Simulation summary

formula & symmetry & system & theory & remark & net spin moment of the cell [μB] & largest spin moment on one atom [μB] \\
\hline
rock-salt ScSe & #225 & point defect $\mathrm{Ti_{Sc}}$, 1 in 16 & DFT-PBEsol & doubtful & 0.583 & 0.664 \\